First-principles data

## Co5 Mn6 Pt1 [Immm], neutral Co vacancy (site 1 of 3), 24-atom simulation cell
r2SCAN results
density of states within about 0.4 eV of the Fermi energy: 0.887 states/eV per atom
spin polarization ratio near the Fermi energy: 34.21 %
total spin moment m_s of the cell: 50.16 Bohr magnetons
largest atomic spin magnetic moment: 3.437 Bohr magnetons

## Cu4 Ga6 Y1 [P-6m2], Si atom occupying a Ga lattice site (12-fold site), doped with 16.7% silicon
LDA results
density of states within about 0.4 eV of the Fermi energy: 0.294 states/eV per atom

## MoCoGe4 [Pmc21], neutral Mo vacancy, 24-atom cell
PBEsol results
density of states within about 0.4 eV of the Fermi energy: 0.453 states/eV per atom

## In5 Pd6 Zn1 [C2/m], Co atom occupying a Pd lattice site (next to 7 In, 6 Pd and 1 Zn), 1 of 12 replaced
HSE06 results
density of states within about 0.4 eV of the Fermi energy: 0.259 states/eV per atom
spin polarization ratio near the Fermi energy: -1.59 %
largest atomic spin magnetic moment: 1.963 Bohr magnetons

## Ag1 Au1 In1 Y1 [Imm2]
WC results
density of states within about 0.4 eV of the Fermi energy: 0.367 states/eV per atom

## Nb1 Pt1 S2 Se2 [Cm]
LDA results
density of states within about 0.4 eV of the Fermi energy: 0.494 states/eV per atom

## Fe4 W1 Zn1 [F-43m], neutral Fe vacancy, 24-atom simulation cell
OFR2 results
density of states within about 0.4 eV of the Fermi energy: 0.785 states/eV per atom
spin polarization ratio near the Fermi energy: -4.78 %
total spin moment m_s of the cell: 25.37 Bohr magnetons
largest atomic spin magnetic moment: 2.071 Bohr magnetons

## Au1 Ca2 Pt1 [Amm2], Ni atom occupying a Pt lattice site, 1 of 6 replaced
HSE06 results
density of states within about 0.4 eV of the Fermi energy: 0.328 states/eV per atom

## LaFeAl11 [P-1], neutral Al interstitial, 26-atom cell
PBEsol results
density of states within about 0.4 eV of the Fermi energy: 0.457 states/eV per atom

## Cr1 Rh1 [P4/mmm], Pd atom occupying a Rh lattice site, 1 of 16 replaced
PBEsol results
density of states within about 0.4 eV of the Fermi energy: 1.085 states/eV per atom

## N2 O1 Zr6 [Pnnm]
HISS results
density of states within about 0.4 eV of the Fermi energy: 0.462 states/eV per atom

## Mo3 Nb1 S4 Se4 [Pmm2]
rVV10 results
density of states within about 0.4 eV of the Fermi energy: 0.363 states/eV per atom

## PdIn [Pm-3m]
rev-vdW-DF2 results
density of states within about 0.4 eV of the Fermi energy: 0.372 states/eV per atom

## Mn1 Pd9 Ti2 [P4/mmm]
r2SCAN results
density of states within about 0.4 eV of the Fermi energy: 0.524 states/eV per atom
spin polarization ratio near the Fermi energy: 4.10 %
largest atomic spin magnetic moment: 4.313 Bohr magnetons

## Ga1 Ge2 Sb1 [I-42d], neutral Sb vacancy, 32-atom simulation cell
HSE06 results
density of states within about 0.4 eV of the Fermi energy: 0.146 states/eV per atom

## Al2 Fe1 Mn1 Rh4 [P4/mmm]
r2SCAN+rVV10 results
density of states within about 0.4 eV of the Fermi energy: 0.185 states/eV per atom
spin polarization ratio near the Fermi energy: 53.20 %
largest atomic spin magnetic moment: 3.907 Bohr magnetons

## Cr1 Cu7 [Fm-3m], Zn atom occupying a Cu lattice site (next to 2 Cr and 10 Cu), 1 of 28 replaced
r2SCAN results
density of states within about 0.4 eV of the Fermi energy: 0.310 states/eV per atom
spin polarization ratio near the Fermi energy: -10.21 %
total spin moment m_s of the cell: 16.71 Bohr magnetons
largest atomic spin magnetic moment: 3.558 Bohr magnetons

## As4 Co3 La2 Rh1 [C222]
HSE06 results
density of states within about 0.4 eV of the Fermi energy: 0.373 states/eV per atom
spin polarization ratio near the Fermi energy: -6.04 %
largest atomic spin magnetic moment: 1.843 Bohr magnetons

## ordered HfS0.5Te1.5 [C2/m], neutral Hf vacancy (8-fold site), 36-atom simulation cell
BEEF-vdW results
density of states within about 0.4 eV of the Fermi energy: 0.308 states/eV per atom

## cupric oxide [P4_2/mmc], Pd atom occupying a Cu lattice site, 1 of 16 replaced
r2SCAN+D3(BJ) results
remark: doubtful: a missing or small moment may come from starting with too little spin, or none
density of states within about 0.4 eV of the Fermi energy: 0.553 states/eV per atom

## C2 Fe4 Ge1 Sc2 Si1 [Amm2]
rev-vdW-DF2 results
density of states within about 0.4 eV of the Fermi energy: 0.880 states/eV per atom

## Be12Au [I4/mmm], neutral N interstitial, 52-atom cell
v2-sregTM results
density of states within about 0.4 eV of the Fermi energy: 0.203 states/eV per atom

## ordered Sn0.1875Si0.3125Ge0.5 [R3m], neutral Si antisite on the Ge site (site 7 of 8), 48-atom simulation cell
r2SCAN results
density of states within about 0.4 eV of the Fermi energy: 0.050 states/eV per atom

## rock-salt zirconium nitride, Rh atom occupying a Zr lattice site, 1 of 16 replaced
PBEsol results
density of states within about 0.4 eV of the Fermi energy: 0.313 states/eV per atom

## F6 Hg1 Na3 [R3], Au atom occupying a Hg lattice site, 1 of 4 replaced
r2SCAN+D3(BJ)+SOC results
remark: doubtful: the average over energy may be far from the value at the Fermi level itself, and can even change the other way
density of states within about 0.4 eV of the Fermi energy: 0.489 states/eV per atom

## Ti5Ni7 [P-3m1], Cu substituting for Ni (12-fold site), 1 in 21
r2SCAN results
density of states within about 0.4 eV of the Fermi energy: 1.164 states/eV per atom

## Co3 La3 Sb1 [P6_3/m]
r2SCAN+rVV10 results
remark: doubtful: the cells may differ in a second way, such as a distortion that only some of them made, so their differences needn't come from the stated change
density of states within about 0.4 eV of the Fermi energy: 0.948 states/eV per atom
spin polarization ratio near the Fermi energy: -44.19 %
largest atomic spin magnetic moment: 1.576 Bohr magnetons

## Mn1 O8 Sb2 Sn1 [Cmmm]
r2SCAN results
remark: not the ground state
density of states within about 0.4 eV of the Fermi energy: 0.155 states/eV per atom
spin polarization ratio near the Fermi energy: 89.32 %
largest atomic spin magnetic moment: 4.236 Bohr magnetons

## Bi1 La2 Sb1 Sc2 [I4mm]
SG4 results
density of states within about 0.4 eV of the Fermi energy: 1.373 states/eV per atom

## Ag4 Cu5 [Cm]
PBEsol results
density of states within about 0.4 eV of the Fermi energy: 0.293 states/eV per atom

## Br4 K1 O1 Os1, nanosheet
PBEsol results
density of states within about 0.4 eV of the Fermi energy: 0.713 states/eV per atom

## Ca1 Ge2 Mg1 Ni1 [I-4m2], Zr atom occupying a Ca lattice site, 1 of 5 replaced
TM results
density of states within about 0.4 eV of the Fermi energy: 0.351 states/eV per atom